Compound & Space group & Method & V/N [Å3/atom] \\
\hline
LaInS3 & P21/m & r²SCAN & 24 \\
NdBr$_{2}$F & R3m, rhombohedral & r2SCAN+rVV10 & 26 \\
AgZn$_{2}$Ga & Imm2, orthorhombic & r²SCAN & 16 \\
NaZnGaBr$_{4}$ & P2$_{1}$/m, monoclinic & r2SCAN+rVV10 & 28 \\